Simulation summary

formula; symmetry; case; method; result
CrB4; Immm, No. 71; -0.8% strain applied along the [100] axis; r2SCAN; "longest B bond length in the first coordination shell 1.853 Å; average transverse strain 0.110 %"
B3N2P; C222, No. 21; -; r2SCAN; longest B bond length in the first coordination shell 1.846 Å